DFT results

| crystal | symmetry | system | theory | result |
|---|---|---|---|---|
| carbon | Fd-3m, cubic | Co substitutional (CoC), charge -2, spin 3/2, about Td symmetry | r²SCAN on HSE06 geometries | sum of C atomic spin populations 1.19 electrons; sum of Co atomic spin populations 1.80 electrons |
| 4H-carborundum | - | Ta dopant on a Si site (TaSi), 4H polytype, charge -1, spin 1, on the quasi-cubic site of Si, about C3v symmetry | PBEsol on HSE06 geometries | sum of C atomic spin populations 0.53 electrons; sum of Si atomic spin populations 0.64 electrons; sum of Ta atomic spin populations 0.83 electrons |